OH-terminated anatase TiO2(001) (4.7 terminal OH nm⁻²), Ti atom (in C3H8O2Ti; bonded to 2 O, and to 2 O of the surface) of the adsorbed product of the step (O)2Ti(OiPr)2* + H2O → (O)2Ti(OH)(OiPr)* + iPrOH (earlier: Ti(OiPr)4 binds at O-H and loses OiPr as iPrOH, then the grafted group loses OiPr as iPrOH to another O-H), coverage 0.78 per nm² by r2SCAN on r2SCAN+rVV10 geometries (remark: the real surface's full reconstruction is left out; the product may have lower forms) => ground-state QTAIM charge of Ti 2.25 e, Bader charge on Ti in the core-hole state, including the charge of the hole 2.06 e, Bader electrons gained by the adsorbate upon core-hole creation (overestimates the charge transfer) 0.61
GaAs(110) with one OH on each surface Ga atom and one H on each surface As atom, Ti atom (in Cl3Ti; bonded to 3 Cl, and to O of the surface) of the adsorbed product of the step O-H* + TiCl4 → O-TiCl3* + HCl, coverage 0.74 per nm² by r2SCAN on r2SCAN+rVV10 geometries (remark: the surface is metastable, as it has a lower form; the product may have lower forms) => ground-state QTAIM charge of Ti 2.06 e
clean TiN(100), surface Ti atom (bonded to 5 N, and to F of the adsorbate; 0.1 Å below the adsorbate-free surface's top heavy atom) beside intact adsorbed CF3, coverage 0.86 per nm² by r2SCAN on r2SCAN+rVV10 geometries => ground-state QTAIM charge of Ti 1.89 e, Bader charge on Ti in the core-hole state, including the charge of the hole 1.52 e
zirconium diboride (ZrB2) (P6/mmm, #191), Ti diffusion via vacancies, on Zr's site, paired with a vacancy of Zr by r2SCAN => net Bader charge of the Ti atom in the transition state 1.35 e, Ti magnetic moment at the saddle point 0 Bohr magnetons, relaxation volume at the saddle point -2.2 Å^3, closest Ti-B contact in the saddle-point configuration 2.41 Å, closest Ti-Zr contact in the saddle-point configuration 2.66 Å
clean Ti(0001) surface, surface Ti atom (bonded to 2 H and 9 Ti, and to 2 C of the adsorbate; 0.5 Å above the adsorbate-free surface's top heavy atom) beside reacted SiMe3(NHSiMe3) (split into C6H12NSi2 (on Ti) and 7 × H (on Ti)), coverage 0.84 per nm² by r2SCAN on r2SCAN+rVV10 geometries (remark: other products may be lower) => ground-state QTAIM charge of Ti 1.22 e, Bader charge on Ti in the core-hole state, including the charge of the hole 0.67 e
Ir(111)-(2×2) with 0.25 ML of O in fcc sites, Ti atom (bonded to 4 Br, and to O and Ir of the surface) of intact adsorbed TiBr4, coverage 0.98 per nm² by r2SCAN on r2SCAN+rVV10 geometries (remark: at best metastable, as a reacted form is lower; a bond of the surface opens) => ground-state QTAIM charge of Ti 1.92 e, Bader charge on Ti in the core-hole state, including the charge of the hole 1.58 e, Bader electrons gained by the adsorbate upon core-hole creation (overestimates the charge transfer) 1.13
added Ti atom in a-LaAlO3, charge +4, mean over cells' lowest sites by r2SCAN (remark: a learned potential made the glass) => Bader charge of Ti 2.29 e, total magnetization 0.0 Bohr magnetons
Ti3AlC(001)/m-HfO2(001)/Ti3AlC(001) stack, Ti atom (bonded to 1 H at 1.81 Å, 1 C at 2.16 Å and 3 Al at 2.67 to 2.83 Å; bonded to the added H; in the electrode's outer plane) at H on O's site (1.6 Å into the monoclinic HfO2(001) from the electrode's outer plane) in a stack by r2SCAN (remark: one small model of the interface; the stack's own moments are left out) => ground-state QTAIM charge of Ti 1.14 e